Simulation summary

RPBE-D3//r2SCAN+rVV10 predicts that CF2 on GaAs(100)-(2×2) terminated by As-S dimers (coverage 0.78 per nm², reacted: its C on 1 As and 1 S, inserted into a surface bond, and in the surface 1 As-S bond opened) (remark: not checked against measurements; other products may be lower) has a reactive adsorption energy relative to the gas-phase molecule (negative = exothermic) of -1.67 eV.

RPBE-D3//r2SCAN+rVV10 gives SiH2(NHtBu)2 adsorbed on bare β-Ga2O3(010) (coverage 0.49 per nm², reacted: split into SiC4H11N (on Ga and O) and C4H11N (unbound), 1 Si-H and 1 Si-N bonds opened and 1 N-H bond formed) (remark: not checked against measurements; the surface is metastable, as it has a lower form; other products may be lower) a reactive adsorption energy relative to the gas-phase molecule (negative = exothermic) of -3.43 eV.

HSE06-D3//r2SCAN+rVV10 gives MoCl5 on the bare GaN(10-10) surface (coverage 1.01 per nm², reacted: split into MoCl3 (on Ga and N) and 2 × Cl (on Ga), 2 Mo-Cl bonds opened) (remark: not checked against measurements; other products may be lower) a reactive adsorption energy relative to the gas-phase molecule (negative = exothermic) of -5.50 eV.

RPBE-D3//r2SCAN+rVV10 predicts that O2 adsorbed on single-layer MoSe2 without a substrate (coverage 0.66 per nm², reacted: split into O (on Mo) and SeO (with Se from the surface, unbound), 1 O-O bond opened) (remark: not checked against measurements; other products may be lower) has a reactive adsorption energy relative to the gas-phase molecule (negative = exothermic) of -1.16 eV.

r2SCAN+rVV10 predicts that acetic acid adsorbed on bare amorphous HfO2 (coverage 0.84 per nm², reacted: split into C2H3O2 (on Hf) and H (on O), 1 O-H bond opened) (remark: not checked against measurements; one small patch, and a learned potential made the glass; other products may be lower) has a reactive adsorption energy relative to the gas-phase molecule (negative = exothermic) of -2.67 eV.

HSE06-D3//r2SCAN+rVV10 gives ZrCl4/β-Si3N4(10-10) (clean surface) (coverage 0.76 per nm², reacted: split into ZrCl2 (on N and Si) and 2 × Cl (on Si), 2 Zr-Cl bonds opened) (remark: not checked against measurements; other products may be lower) a reactive adsorption energy relative to the gas-phase molecule (negative = exothermic) of -7.23 eV.

r2SCAN+rVV10 gives SiHCl3 adsorbed on bare Ta(110) (coverage 0.81 per nm², reacted: split into SiCl (on Ta), H (on Ta) and 2 × Cl (on Ta), 1 Si-H and 2 Si-Cl bonds opened) (remark: this method missed its lab check; other products may be lower) a reactive adsorption energy relative to the gas-phase molecule (negative = exothermic) of -6.69 eV.

HSE06-D3//r2SCAN+rVV10 predicts that BuSH adsorbed on bare monoclinic ZrO2(-111) (coverage 0.75 per nm², reacted: split into C4H9S (on Zr) and H (on O), 1 S-H bond opened) (remark: not checked against measurements; other products may be lower) has a reactive adsorption energy relative to the gas-phase molecule (negative = exothermic) of -1.95 eV.

ωB97M-V//r2SCAN+rVV10 gives SiMe3Cl adsorbed on bare tetragonal SrTiO3(001), TiO2-ended (coverage 0.83 per nm², reacted: split into SiC3H9 (on O and Ti) and Cl (on Ti), 1 Si-Cl bond opened) (remark: not checked against measurements; the real surface's reconstruction is left out; other products may be lower) a reactive adsorption energy relative to the gas-phase molecule (negative = exothermic) of -2.18 eV.

HSE06-D3//r2SCAN+rVV10 gives HBr on fluorinated wurtzite ZnO(0001) (5.6 bridging F/nm²) (coverage 0.92 per nm², reacted: split into Br (on Zn) and H (on O), 1 Br-H bond opened) (remark: not checked against measurements; the slab has an unscreened polarization field) a reactive adsorption energy relative to the gas-phase molecule (negative = exothermic) of -1.70 eV.

HSE06-D3//r2SCAN+rVV10 predicts that HBr adsorbed on the amorphous Ta2O5 surface carrying 4.7 OH per square nanometre (coverage 0.79 per nm², reacted: split into Br (on Ta) and H (on O), 1 Br-H bond opened) (remark: not checked against measurements; one small patch, and a learned potential made the glass; the surface is metastable, as it has a lower form; other products may be lower) has a reactive adsorption energy relative to the gas-phase molecule (negative = exothermic) of -1.52 eV.

r2SCAN+rVV10 gives H2O2 on the clean rutile SnO2(110) surface (coverage 0.78 per nm², reacted: split into O2H (on Sn) and H (on O), 1 O-H bond opened) (remark: depends on the slab's thickness; other products may be lower) a reactive adsorption energy relative to the gas-phase molecule (negative = exothermic) of -2.24 eV.